Calculated properties

Task: estimate the r2SCAN with half a core hole result for an O atom (of a hydroxyl; neighbours In at 2.15 Å (which has 6 O), In at 2.16 Å (5 O); H at 1.005 Å; 1.01 Å from the defect) at interstitial H (charge +1; as a hydroxyl; nearest metals Zn at 2.2 Å, In at 2.5 Å, In at 2.7 Å, Zn at 2.8 Å and Zn at 2.9 Å) in amorphous In-Zn-O with In:Zn = 1:2 (convolved with a 1 eV broadening function, energies calibrated on the observed peak of ZnO) (remark: such values missed their lab check; a learned potential made the glass).
Answer: E_onset (O K-edge, σ = 0.25 Mb) 532.65 eV, O K-edge XAS centroid (528–548 eV) 539.93 eV, O K-edge NEXAFS peak position (1st of 3) 535.4 eV, O K-edge absorption peak energy (2nd of 3 peaks) 539.2 eV and O K-edge photoabsorption peak location (no. 3 of 3) 546.5 eV

Task: estimate the LAK with a full core hole on r2SCAN geometries result for an O atom (neighbours Ga at 1.92 Å (which has 4 O), Zn at 1.94 Å (4 O), Zn at 2.00 Å (4 O), Zn at 2.16 Å (4 O)) in amorphous Ga-Zn-O with Ga:Zn = 2:1 (no defects, quench #4, broadening = 1 eV, energy calibrated to expt. ZnO peak) (remark: such values missed their lab check; a learned potential made the glass).
Answer: E_onset (O K-edge, σ = 0.25 Mb) 532.28 eV, O K-edge XAS centroid (528–548 eV) 538.73 eV, O K-edge NEXAFS peak position (1st of 4) 534.8 eV, O K-edge absorption peak energy (2nd of 4 peaks) 537.7 eV, O K-edge photoabsorption peak location (no. 3 of 4) 541.7 eV and O K-edge XANES peak energy (peak 4 of 4) 544.8 eV

Q: What does LAK with a full core hole on r2SCAN geometries give for an O atom (neighbours Ga at 1.82 Å (which has 4 O), Zn at 1.92 Å (4 O), Zn at 1.94 Å (4 O)) in amorphous Ga-Zn-O with Ga:Zn = 1:2 (no defects, quench #3, broadening = 1 eV, energy calibrated to expt. ZnO peak) (remark: such values missed their lab check; a learned potential made the glass)?
A: The E_onset (O K-edge, σ = 0.25 Mb) is 532.06 eV, the O K-edge XAS centroid (528–548 eV) is 538.47 eV, the O K-edge NEXAFS peak position (1st of 2) is 536.9 eV and the O K-edge absorption peak energy (2nd of 2 peaks) is 543.5 eV.

Task: estimate the r2SCAN with a full core hole result for the mean spectrum of 8 random O atoms in In-Ga-Zn oxide (amorphous, 4:2:3 metal atomic ratio) (no defects, quench #5, broadening = 1 eV, energy calibrated to expt. ZnO peak) (remark: such values missed their lab check; a learned potential made the glass).
Answer: E_onset (O K-edge, σ = 0.25 Mb) 532.01 eV, O K-edge XAS centroid (528–548 eV) 538.49 eV, O K-edge NEXAFS peak position (1st of 3) 534.3 eV, O K-edge absorption peak energy (2nd of 3 peaks) 536.1 eV and O K-edge photoabsorption peak location (no. 3 of 3) 538.7 eV

Q: What does r2SCAN with half a core hole give for an O atom (neighbours Zn at 1.84 Å (which has 4 O), Zn at 1.98 Å (4 O), Zn at 1.99 Å (4 O), Zn at 2.09 Å (4 O)) in amorphous Ga-Zn oxide (Ga:Zn = 1:5) (defect-free, quenched sample 5, 1 eV broadening, energy scale calibrated to ZnO's measured peak) (remark: such values missed their lab check; a learned potential made the glass)?
A: The E_onset (O K-edge, σ = 0.25 Mb) is 531.96 eV, the O K-edge XAS centroid (528–548 eV) is 538.85 eV, the O K-edge NEXAFS peak position (1st of 3) is 536.5 eV, the O K-edge absorption peak energy (2nd of 3 peaks) is 539.1 eV and the O K-edge photoabsorption peak location (no. 3 of 3) is 545.0 eV.

Task: estimate the r2SCAN with half a core hole result for an O atom (neighbours Ga at 1.84 Å (which has 4 O), Ga at 1.84 Å (4 O), Ga at 1.96 Å (5 O); 2.37 Å from the defect) at an O vacancy (charge +2; the missing O was bonded to 3 Ga; nearest metals Ga at 2.1 Å, Ga at 2.3 Å, Ga at 2.7 Å, Ga at 2.7 Å and Ga at 3.8 Å) in amorphous In-Ga-O with In:Ga = 1:5 (convolved with a 1 eV broadening function, energies calibrated on the observed peak of ZnO) (remark: such values missed their lab check; a learned potential made the glass).
Answer: E_onset (O K-edge, σ = 0.25 Mb) 532.65 eV, O K-edge XAS centroid (528–548 eV) 539.57 eV, O K-edge NEXAFS peak position (1st of 2) 535.7 eV and O K-edge absorption peak energy (2nd of 2 peaks) 541.5 eV

Task: estimate the r2SCAN with half a core hole result for the O atom (of those within 4 Å) whose 1s level changes most at an O vacancy (charge 0) in reduced-density amorphous InGaZnO4 (ρ = 4.75 g cm⁻³) (remark: such values missed their lab check; a learned potential made the glass; some sites aren't minima in HSE06; some sites include a lasting rearrangement of the glass).
Answer: 32-site average of the O K-shell photoabsorption threshold Eth (0.25 Mb crossing, 1 eV smearing, calibrated to the experimental ZnO peak position) 531.30 eV, lower end of the range of oxygen K-edge onsets across 32 sites (defined at 0.25 Mb, 1 eV spectral broadening, energy axis calibrated with the measured ZnO peak) 530.16 eV, 32-site maximum of the O K-shell photoabsorption threshold Eth (0.25 Mb crossing, 1 eV smearing, calibrated to the experimental ZnO peak position) 532.73 eV, 1σ spread in the O K-edge onset energy across 32 sites 0.55 eV, photon energy at which the O K-edge cross-section first reaches 0.25 Mb, averaged over the 5 sites bonded to 2 In and 1 Ga (1 eV broadening, calibrated to the measured ZnO peak) 531.50 eV and photon energy at which the O K-edge cross-section first reaches 0.25 Mb, averaged over the 5 sites bonded to 2 In and 1 Zn (1 eV broadening, calibrated to the measured ZnO peak) 530.75 eV

Q: What does LAK with a full core hole on r2SCAN geometries give for an O atom (of a hydroxyl; neighbours Zn at 2.09 Å (which has 4 O), In at 2.16 Å (6 O), In at 2.32 Å (5 O); H at 0.995 Å; 1.0 Å from the defect) at interstitial H (charge +1; as a hydroxyl; nearest metals Zn at 2.5 Å, Zn at 2.5 Å, In at 2.7 Å, In at 2.7 Å and In at 2.7 Å) in In-Ga-Zn oxide (amorphous, 1:1:2 metal atomic ratio) (convolved with a 1 eV broadening function, energies calibrated on the observed peak of ZnO) (remark: such values missed their lab check; a learned potential made the glass; includes a lasting rearrangement of the glass)?
A: The E_onset (O K-edge, σ = 0.25 Mb) is 533.32 eV, the O K-edge XAS centroid (528–548 eV) is 539.19 eV and the O K-edge XAS peak position (only peak) is 538.5 eV.

Task: estimate the LAK with a full core hole on r2SCAN geometries result for an O atom (neighbours Ga at 1.87 Å (which has 4 O), Ga at 1.89 Å (4 O), Ga at 1.91 Å (4 O)) in amorphous Ga-Zn-O with Ga:Zn = 5:1 (no defects, quench #6, broadening = 1 eV, energy calibrated to expt. ZnO peak) (remark: such values missed their lab check; a learned potential made the glass).
Answer: E_onset (O K-edge, σ = 0.25 Mb) 533.26 eV, O K-edge XAS centroid (528–548 eV) 538.67 eV, O K-edge NEXAFS peak position (1st of 3) 535.2 eV, O K-edge absorption peak energy (2nd of 3 peaks) 537.4 eV and O K-edge photoabsorption peak location (no. 3 of 3) 542.0 eV

Task: estimate the r2SCAN with half a core hole result for an O atom (neighbours In at 2.01 Å (which has 6 O), In at 2.10 Å (6 O), In at 2.11 Å (6 O)) in In-Ga-Zn oxide (amorphous, 10:1:1 metal atomic ratio) (no defects, quench #7, broadening = 1 eV, energy calibrated to expt. ZnO peak) (remark: such values missed their lab check; a learned potential made the glass).
Answer: E_onset (O K-edge, σ = 0.25 Mb) 530.93 eV, O K-edge XAS centroid (528–548 eV) 538.77 eV, O K-edge NEXAFS peak position (1st of 5) 532.8 eV, O K-edge absorption peak energy (2nd of 5 peaks) 536.4 eV, O K-edge photoabsorption peak location (no. 3 of 5) 539.2 eV and O K-edge XANES peak energy (peak 4 of 5) 542.5 eV

Q: What does r2SCAN with half a core hole give for an O atom (neighbours Ga at 1.87 Å (which has 4 O), Ga at 2.04 Å (6 O), In at 2.08 Å (5 O)) in In-Ga-Zn oxide (amorphous, 1:4:1 metal atomic ratio) (no defects, quench #2, broadening = 1 eV, energy calibrated to expt. ZnO peak) (remark: such values missed their lab check; a learned potential made the glass)?
A: The E_onset (O K-edge, σ = 0.25 Mb) is 531.97 eV, the O K-edge XAS centroid (528–548 eV) is 538.79 eV, the O K-edge NEXAFS peak position (1st of 3) is 535.4 eV, the O K-edge absorption peak energy (2nd of 3 peaks) is 539.3 eV and the O K-edge photoabsorption peak location (no. 3 of 3) is 543.7 eV.

Q: What does r2SCAN with a full core hole give for an O atom (neighbours Zn at 2.02 Å (which has 5 O), In at 2.03 Å (5 O), In at 2.05 Å (6 O)) in In-Ga-Zn oxide (amorphous, 5:1:3 metal atomic ratio) (no defects, quench #5, broadening = 1 eV, energy calibrated to expt. ZnO peak) (remark: such values missed their lab check; a learned potential made the glass)?
A: The E_onset (O K-edge, σ = 0.25 Mb) is 531.30 eV, the O K-edge XAS centroid (528–548 eV) is 538.23 eV, the O K-edge NEXAFS peak position (1st of 3) is 532.8 eV, the O K-edge absorption peak energy (2nd of 3 peaks) is 536.4 eV and the O K-edge photoabsorption peak location (no. 3 of 3) is 539.7 eV.

Q: What does LAK with a full core hole on r2SCAN geometries give for an O atom (neighbours Ga at 1.84 Å (which has 4 O), Zn at 1.92 Å (4 O), Zn at 2.01 Å (4 O)) in amorphous Ga-Zn-O with Ga:Zn = 1:1 (no defects, quench #6, broadening = 1 eV, energy calibrated to expt. ZnO peak) (remark: such values missed their lab check; a learned potential made the glass)?
A: The E_onset (O K-edge, σ = 0.25 Mb) is 531.99 eV, the O K-edge XAS centroid (528–548 eV) is 538.50 eV, the O K-edge NEXAFS peak position (1st of 2) is 533.7 eV and the O K-edge absorption peak energy (2nd of 2 peaks) is 537.3 eV.

Q: What does LAK with a full core hole on r2SCAN geometries give for an O atom (neighbours Zn at 1.95 Å (which has 4 O), In at 2.10 Å (5 O), In at 2.17 Å (5 O), Zn at 2.21 Å (5 O)) in In-Ga-Zn oxide (amorphous, 3:1:2 metal atomic ratio) (no defects, quench #6, broadening = 1 eV, energy calibrated to expt. ZnO peak) (remark: such values missed their lab check; a learned potential made the glass)?
A: The E_onset (O K-edge, σ = 0.25 Mb) is 531.69 eV, the O K-edge XAS centroid (528–548 eV) is 538.33 eV, the O K-edge NEXAFS peak position (1st of 3) is 535.0 eV, the O K-edge absorption peak energy (2nd of 3 peaks) is 538.4 eV and the O K-edge photoabsorption peak location (no. 3 of 3) is 546.4 eV.

Q: What does LAK with a full core hole on r2SCAN geometries give for an O atom (neighbours In at 2.08 Å (which has 4 O), In at 2.10 Å (6 O), In at 2.11 Å (5 O), In at 2.23 Å (6 O); 2.82 Å from the defect) at an O vacancy (charge +2; the missing O was bonded to 4 In; nearest metals In at 2.4 Å, In at 2.6 Å, In at 2.6 Å, In at 2.7 Å and Ga at 3.8 Å) in amorphous In-Ga-Zn oxide (In:Ga:Zn = 3:2:1) (1 eV broadening, energy scale calibrated to ZnO's measured peak) (remark: such values missed their lab check; a learned potential made the glass)?
A: The E_onset (O K-edge, σ = 0.25 Mb) is 531.75 eV, the O K-edge XAS centroid (528–548 eV) is 538.67 eV, the O K-edge NEXAFS peak position (1st of 4) is 534.2 eV, the O K-edge absorption peak energy (2nd of 4 peaks) is 536.0 eV, the O K-edge photoabsorption peak location (no. 3 of 4) is 537.4 eV and the O K-edge XANES peak energy (peak 4 of 4) is 540.3 eV.

Q: What does LAK with a full core hole on r2SCAN geometries give for an O atom (neighbours Ga at 1.88 Å (which has 4 O), Ga at 1.91 Å (4 O), In at 2.18 Å (5 O), In at 2.26 Å (5 O)) in amorphous In-Ga-O with In:Ga = 1:1 (no defects, quench #8, broadening = 1 eV, energy calibrated to expt. ZnO peak) (remark: such values missed their lab check; a learned potential made the glass)?
A: The E_onset (O K-edge, σ = 0.25 Mb) is 533.08 eV, the O K-edge XAS centroid (528–548 eV) is 538.75 eV, the O K-edge NEXAFS peak position (1st of 3) is 534.8 eV, the O K-edge absorption peak energy (2nd of 3 peaks) is 536.9 eV and the O K-edge photoabsorption peak location (no. 3 of 3) is 541.0 eV.

Task: estimate the r2SCAN with a full core hole result for an O atom (neighbours Ga at 1.81 Å (which has 4 O), Ga at 1.90 Å (4 O), In at 2.13 Å (6 O); 3.4 Å from the defect) at an O vacancy (charge 0; the missing O was bonded to 1 In and 2 Ga; nearest metals In at 1.5 Å, Ga at 1.9 Å, In at 3.2 Å, Ga at 3.2 Å and Ga at 3.4 Å) in amorphous In-Ga-O with In:Ga = 2:1 (convolved with a 1 eV broadening function, energies calibrated on the observed peak of ZnO) (remark: such values missed their lab check; a learned potential made the glass; includes a lasting rearrangement of the glass).
Answer: E_onset (O K-edge, σ = 0.25 Mb) 532.77 eV, O K-edge XAS centroid (528–548 eV) 538.65 eV, O K-edge NEXAFS peak position (1st of 2) 534.7 eV and O K-edge absorption peak energy (2nd of 2 peaks) 537.0 eV

Task: estimate the LAK with a full core hole on r2SCAN geometries result for an O atom (of a hydroxyl; neighbours Zn at 2.09 Å (which has 4 O), In at 2.19 Å (6 O), In at 2.34 Å (6 O); H at 0.986 Å; 0.99 Å from the defect) at interstitial H (charge +1; as a hydroxyl; nearest metals Zn at 2.4 Å, Zn at 2.4 Å, Zn at 2.6 Å, In at 2.6 Å and In at 2.9 Å) in amorphous In-Zn-O with In:Zn = 1:3 (convolved with a 1 eV broadening function, energies calibrated on the observed peak of ZnO) (remark: such values missed their lab check; a learned potential made the glass).
Answer: E_onset (O K-edge, σ = 0.25 Mb) 533.62 eV, O K-edge XAS centroid (528–548 eV) 539.25 eV, O K-edge NEXAFS peak position (1st of 3) 535.8 eV, O K-edge absorption peak energy (2nd of 3 peaks) 539.0 eV and O K-edge photoabsorption peak location (no. 3 of 3) 543.6 eV

Q: What does r2SCAN with half a core hole give for an O atom (neighbours In at 2.04 Å (which has 5 O), In at 2.07 Å (6 O), In at 2.11 Å (5 O)) in amorphous In-Zn-O with In:Zn = 5:1 (defect-free melt-quenched model 5, after rearrangement to a lower-energy configuration, 1 eV broadening, energies calibrated against the measured peak of ZnO) (remark: such values missed their lab check; a learned potential made the glass)?
A: The E_onset (O K-edge, σ = 0.25 Mb) is 530.90 eV, the O K-edge XAS centroid (528–548 eV) is 538.62 eV, the O K-edge NEXAFS peak position (1st of 4) is 534.0 eV, the O K-edge absorption peak energy (2nd of 4 peaks) is 537.0 eV, the O K-edge photoabsorption peak location (no. 3 of 4) is 539.6 eV and the O K-edge XANES peak energy (peak 4 of 4) is 542.4 eV.

Q: What does r2SCAN with half a core hole give for an O atom (neighbours In at 2.16 Å (which has 6 O), In at 2.17 Å (6 O), In at 2.19 Å (5 O), In at 2.20 Å (5 O); 2.98 Å from the defect) at an O vacancy (charge +2; the missing O was bonded to 2 In and 2 Zn; nearest metals In at 2.3 Å, In at 2.6 Å, Zn at 2.7 Å, Zn at 3.0 Å and Zn at 3.1 Å) in In-Ga-Zn oxide (amorphous, 2:1:3 metal atomic ratio) (convolved with a 1 eV broadening function, energies calibrated on the observed peak of ZnO) (remark: such values missed their lab check; a learned potential made the glass)?
A: The E_onset (O K-edge, σ = 0.25 Mb) is 531.38 eV, the O K-edge XAS centroid (528–548 eV) is 538.16 eV, the O K-edge NEXAFS peak position (1st of 3) is 533.2 eV, the O K-edge absorption peak energy (2nd of 3 peaks) is 537.9 eV and the O K-edge photoabsorption peak location (no. 3 of 3) is 540.4 eV.

Task: estimate the r2SCAN with a full core hole result for the mean spectrum of 8 random O atoms in In-Ga-Zn oxide (amorphous, 1:2:1 metal atomic ratio) (no defects, quench #6, broadening = 1 eV, energy calibrated to expt. ZnO peak) (remark: such values missed their lab check; a learned potential made the glass).
Answer: E_onset (O K-edge, σ = 0.25 Mb) 531.96 eV, O K-edge XAS centroid (528–548 eV) 538.53 eV and O K-edge XAS peak position (only peak) 534.5 eV

Task: estimate the r2SCAN with a full core hole result for an O atom (neighbours Ga at 1.83 Å (which has 4 O), Zn at 1.97 Å (3 O), In at 2.13 Å (4 O); 2.75 Å from the defect) at an O vacancy (charge 0; the missing O was bonded to 2 In and 1 Zn; nearest metals In at 1.7 Å, In at 1.9 Å, Zn at 2.0 Å, Zn at 2.9 Å and Ga at 3.6 Å) in In-Ga-Zn oxide (amorphous, 2:1:2 metal atomic ratio) (convolved with a 1 eV broadening function, energies calibrated on the observed peak of ZnO) (remark: such values missed their lab check; a learned potential made the glass).
Answer: E_onset (O K-edge, σ = 0.25 Mb) 531.88 eV, O K-edge XAS centroid (528–548 eV) 538.19 eV, O K-edge NEXAFS peak position (1st of 3) 534.6 eV, O K-edge absorption peak energy (2nd of 3 peaks) 536.4 eV and O K-edge photoabsorption peak location (no. 3 of 3) 544.7 eV

Task: estimate the r2SCAN with a full core hole result for an O atom (neighbours Ga at 1.88 Å (which has 5 O), Ga at 1.88 Å (4 O), In at 2.15 Å (6 O), Zn at 2.33 Å (5 O)) in amorphous In-Ga-Zn oxide (In:Ga:Zn = 2:3:1) (defect-free, quenched sample 6, 1 eV broadening, energy scale calibrated to ZnO's measured peak) (remark: such values missed their lab check; a learned potential made the glass).
Answer: E_onset (O K-edge, σ = 0.25 Mb) 532.95 eV, O K-edge XAS centroid (528–548 eV) 538.55 eV, O K-edge NEXAFS peak position (1st of 2) 535.2 eV and O K-edge absorption peak energy (2nd of 2 peaks) 537.7 eV

Q: What does r2SCAN with a full core hole give for an O atom (neighbours Ga at 1.89 Å (which has 4 O), Ga at 1.89 Å (4 O), In at 2.27 Å (5 O), In at 2.28 Å (6 O); 2.49 Å from the defect) at an O vacancy (charge +2; the missing O was bonded to 3 In and 1 Ga; nearest metals Ga at 2.3 Å, In at 2.6 Å, In at 2.6 Å, In at 2.6 Å and Zn at 2.7 Å) in In-Ga-Zn oxide (amorphous, 4:1:1 metal atomic ratio) (convolved with a 1 eV broadening function, energies calibrated on the observed peak of ZnO) (remark: such values missed their lab check; a learned potential made the glass)?
A: The E_onset (O K-edge, σ = 0.25 Mb) is 532.61 eV, the O K-edge XAS centroid (528–548 eV) is 538.62 eV, the O K-edge NEXAFS peak position (1st of 2) is 535.0 eV and the O K-edge absorption peak energy (2nd of 2 peaks) is 538.9 eV.

Q: What does r2SCAN with a full core hole give for an O atom (neighbours Ga at 1.85 Å (which has 4 O), Ga at 1.95 Å (4 O), In at 2.19 Å (6 O), Zn at 2.29 Å (4 O)) in In-Ga-Zn oxide (amorphous, 2:1:1 metal atomic ratio) (no defects, quench #8, broadening = 1 eV, energy calibrated to expt. ZnO peak) (remark: such values missed their lab check; a learned potential made the glass)?
A: The E_onset (O K-edge, σ = 0.25 Mb) is 532.64 eV, the O K-edge XAS centroid (528–548 eV) is 538.64 eV, the O K-edge NEXAFS peak position (1st of 2) is 534.3 eV and the O K-edge absorption peak energy (2nd of 2 peaks) is 540.0 eV.

Task: estimate the r2SCAN with a full core hole result for an O atom (neighbours Ga at 1.84 Å (which has 4 O), Zn at 1.90 Å (3 O), Zn at 2.13 Å (4 O), In at 2.37 Å (6 O); 3.01 Å from the defect) at an O vacancy (charge +2; the missing O was bonded to 1 In, 1 Ga and 1 Zn; nearest metals Zn at 2.4 Å, In at 2.9 Å, Ga at 3.2 Å, Ga at 3.3 Å and Ga at 3.4 Å) in In-Ga-Zn oxide (amorphous, 1:3:2 metal atomic ratio) (convolved with a 1 eV broadening function, energies calibrated on the observed peak of ZnO) (remark: such values missed their lab check; a learned potential made the glass).
Answer: E_onset (O K-edge, σ = 0.25 Mb) 532.50 eV, O K-edge XAS centroid (528–548 eV) 538.45 eV and O K-edge XAS peak position (only peak) 534.9 eV

Q: What does LAK with a full core hole on r2SCAN geometries give for an O atom (neighbours Ga at 1.86 Å (which has 4 O), Ga at 1.87 Å (4 O), In at 2.17 Å (6 O)) in In-Ga-Zn oxide (amorphous, 2:2:1 metal atomic ratio) (no defects, quench #8, broadening = 1 eV, energy calibrated to expt. ZnO peak) (remark: such values missed their lab check; a learned potential made the glass)?
A: The E_onset (O K-edge, σ = 0.25 Mb) is 532.25 eV, the O K-edge XAS centroid (528–548 eV) is 538.57 eV, the O K-edge NEXAFS peak position (1st of 2) is 535.6 eV and the O K-edge absorption peak energy (2nd of 2 peaks) is 538.8 eV.

Task: estimate the r2SCAN with a full core hole result for an O atom (neighbours Ga at 1.84 Å (which has 4 O), Ga at 1.88 Å (5 O), Ga at 1.89 Å (4 O)) in am-Ga2O3 (no defects, quench #5, broadening = 1 eV, energy calibrated to expt. ZnO peak) (remark: such values missed their lab check; a learned potential made the glass).
Answer: E_onset (O K-edge, σ = 0.25 Mb) 533.41 eV, O K-edge XAS centroid (528–548 eV) 538.68 eV, O K-edge NEXAFS peak position (1st of 3) 535.2 eV, O K-edge absorption peak energy (2nd of 3 peaks) 538.1 eV and O K-edge photoabsorption peak location (no. 3 of 3) 544.8 eV

Task: estimate the LAK with a full core hole on r2SCAN geometries result for an O atom (of a hydroxyl; neighbours In at 2.14 Å (which has 5 O), In at 2.27 Å (6 O), In at 2.42 Å (6 O); H at 1.015 Å; 1.02 Å from the defect) at interstitial H (charge +1; as a hydroxyl; nearest metals In at 2.5 Å, In at 2.6 Å, In at 2.7 Å, In at 2.8 Å and In at 2.9 Å) in am-In2O3 (convolved with a 1 eV broadening function, energies calibrated on the observed peak of ZnO) (remark: such values missed their lab check; a learned potential made the glass).
Answer: E_onset (O K-edge, σ = 0.25 Mb) 533.30 eV, O K-edge XAS centroid (528–548 eV) 539.09 eV, O K-edge NEXAFS peak position (1st of 2) 535.1 eV and O K-edge absorption peak energy (2nd of 2 peaks) 538.6 eV

Task: estimate the LAK with a full core hole on r2SCAN geometries result for an O atom (neighbours Zn at 1.97 Å (which has 4 O), In at 2.15 Å (4 O), In at 2.22 Å (6 O), In at 2.34 Å (6 O); 2.69 Å from the defect) at an O vacancy (charge +2; the missing O was bonded to 3 In; nearest metals In at 2.0 Å, In at 2.5 Å, In at 3.4 Å, In at 3.5 Å and In at 3.7 Å) in amorphous In-Zn-O with In:Zn = 2:1 (convolved with a 1 eV broadening function, energies calibrated on the observed peak of ZnO) (remark: such values missed their lab check; a learned potential made the glass).
Answer: E_onset (O K-edge, σ = 0.25 Mb) 531.03 eV, O K-edge XAS centroid (528–548 eV) 538.00 eV, O K-edge NEXAFS peak position (1st of 3) 534.7 eV, O K-edge absorption peak energy (2nd of 3 peaks) 536.7 eV and O K-edge photoabsorption peak location (no. 3 of 3) 540.0 eV

Q: What does r2SCAN with half a core hole give for an O atom (neighbours Zn at 1.89 Å (which has 4 O), Zn at 1.96 Å (4 O), Zn at 2.00 Å (5 O), Zn at 2.18 Å (5 O)) in amorphous In-Zn oxide (In:Zn = 1:5) (defect-free, quenched sample 4, 1 eV broadening, energy scale calibrated to ZnO's measured peak) (remark: such values missed their lab check; a learned potential made the glass)?
A: The E_onset (O K-edge, σ = 0.25 Mb) is 531.82 eV, the O K-edge XAS centroid (528–548 eV) is 538.83 eV, the O K-edge NEXAFS peak position (1st of 3) is 535.4 eV, the O K-edge absorption peak energy (2nd of 3 peaks) is 538.4 eV and the O K-edge photoabsorption peak location (no. 3 of 3) is 543.7 eV.

Task: estimate the r2SCAN with a full core hole result for an O atom (neighbours Ga at 1.85 Å (which has 4 O), Ga at 1.89 Å (4 O), In at 2.45 Å (5 O)) in amorphous In-Ga-O with In:Ga = 1:2 (no defects, quench #8, broadening = 1 eV, energy calibrated to expt. ZnO peak) (remark: such values missed their lab check; a learned potential made the glass).
Answer: E_onset (O K-edge, σ = 0.25 Mb) 532.21 eV, O K-edge XAS centroid (528–548 eV) 538.40 eV, O K-edge NEXAFS peak position (1st of 3) 533.8 eV, O K-edge absorption peak energy (2nd of 3 peaks) 535.5 eV and O K-edge photoabsorption peak location (no. 3 of 3) 542.8 eV